Task: estimate the DFT-PBEsol result for Mg$_{5}$ScPd$_{3}$Zn$_{3}$ (space group No. 44).
Answer: formation enthalpy -0.43 eV/atom

Q: What does MS0 give for As$_{4}$Se$_{5}$ (space group No. 11) (remark: doubtful: it includes the strain energy of another functional's geometry)?
A: The formation enthalpy is -0.08 eV/atom.

Task: estimate the DFT-r2SCAN result for CSiGe2 (space group Pmm2).
Answer: formation enthalpy 0.42 eV/atom

Task: estimate the DFT-r2SCAN result for BaEu$_{4}$Ca (space group No. 123).
Answer: formation enthalpy -0.01 eV/atom

Q: What does DFT-PBEsol give for NiRhAl$_{2}$ (space group No. 160)?
A: The formation enthalpy is -0.27 eV/atom.

Q: What does DFT-PBEsol give for K$_{4}$H$_{3}$Br (space group No. 47)?
A: The formation enthalpy is -0.59 eV/atom.

Q: What does DFT (LDA) give for PtNi$_{2}$Ge$_{4}$ (space group No. 166)?
A: The formation enthalpy is -0.37 eV/atom.

Task: estimate the DFT (LDA) result for TiV$_{2}$N (space group No. 129).
Answer: formation enthalpy -1.11 eV/atom

Q: What does PET-OMAD-S (machine-learned potential) give for GaAl$_{5}$N$_{3}$As$_{3}$ (space group No. 156)?
A: The formation enthalpy is -0.48 eV/atom.

Q: What does SCAN give for In$_{4}$N$_{3}$Sb (space group No. 160) (remark: doubtful: it includes the strain energy of another functional's geometry)?
A: The formation enthalpy is 0.05 eV/atom.

Q: What does rev-vdW-DF2 give for ZrW3B4 (space group Pmm2) (remark: doubtful: it includes the strain energy of another functional's geometry)?
A: The formation enthalpy is -0.51 eV/atom.

Q: What does DFT-HSE06 give for CdVO$_{3}$ (space group No. 63)?
A: The formation enthalpy is -2.08 eV/atom.

Q: What does DFT-HSE06 give for GaScInN$_{3}$ (space group No. 10)?
A: The formation enthalpy is -0.55 eV/atom.

Task: estimate the r2SCAN+D3(BJ)-ATM+SOC result for Ta$_{2}$NbS$_{6}$ (space group No. 8).
Answer: formation enthalpy -1.28 eV/atom

Task: estimate the DFT-PBEsol result for K$_{2}$GaInO$_{4}$ (space group No. 10).
Answer: formation enthalpy -1.68 eV/atom

Q: What does DFT-PBEsol give for W$_{4}$Rh (space group No. 87)?
A: The formation enthalpy is 0.15 eV/atom.

Q: What does DFT-HSE06 give for LiZn$_{2}$AlO$_{4}$ (space group No. 121)?
A: The formation enthalpy is -2.17 eV/atom.

Q: What does DFT-HSE06 give for NbWTe4 (space group P2/m) (remark: doubtful: it includes the strain energy of another functional's geometry)?
A: The formation enthalpy is -0.19 eV/atom.

Q: What does DFT-PBEsol give for Sc$_{4}$Ga$_{5}$Si$_{3}$ (space group No. 8)?
A: The formation enthalpy is -0.50 eV/atom.

Task: estimate the BEEF-vdW result for InAl$_{3}$As$_{3}$P (space group No. 156).
Answer: formation enthalpy -0.41 eV/atom

Task: estimate the DFT-PBEsol result for Mg$_{3}$SeO$_{2}$ (space group No. 36).
Answer: formation enthalpy -2.19 eV/atom

Q: What does DFT-HSE06 give for Rb$_{3}$AuI$_{2}$ (space group No. 139)?
A: The formation enthalpy is -1.20 eV/atom.

Task: estimate the DFT-HSE06 result for TiMnRhSn (space group F-43m).
Answer: formation enthalpy -0.31 eV/atom

Q: What does PET-OMAD-S (machine-learned potential) give for Sr$_{2}$SiS$_{4}$ (space group No. 40)?
A: The formation enthalpy is -1.62 eV/atom.

Task: estimate the optB88-vdW result for Sr$_{2}$Pd$_{3}$In (space group No. 166).
Answer: formation enthalpy -0.65 eV/atom

Q: What does DFT-HSE06 give for Pt$_{2}$Cu$_{2}$InSn (space group No. 107)?
A: The formation enthalpy is -0.42 eV/atom.

Task: estimate the LAK result for LiCd2InSe4 (space group I-42m) (remark: doubtful: it includes the strain energy of another functional's geometry).
Answer: formation enthalpy -0.95 eV/atom

Task: estimate the DFT (LDA) result for Si$_{2}$Ge$_{3}$ (space group No. 74).
Answer: formation enthalpy 0.02 eV/atom

Q: What does PET-MAD-S 1.6 (machine-learned potential) give for AuZnGaSe$_{3}$ (space group No. 8)?
A: The formation enthalpy is -0.52 eV/atom.

Q: What does DFT-r2SCAN give for LaCoAl$_{6}$ (space group No. 123)?
A: The formation enthalpy is -0.38 eV/atom.

Q: What does MACE-MPA-0 (machine-learned potential) give for K$_{3}$RbAu$_{2}$Sb$_{2}$ (space group No. 6)?
A: The formation enthalpy is -0.52 eV/atom.

Task: estimate the SCAN result for TaNbAsP (space group Pmm2) (remark: doubtful: it includes the strain energy of another functional's geometry).
Answer: formation enthalpy -0.81 eV/atom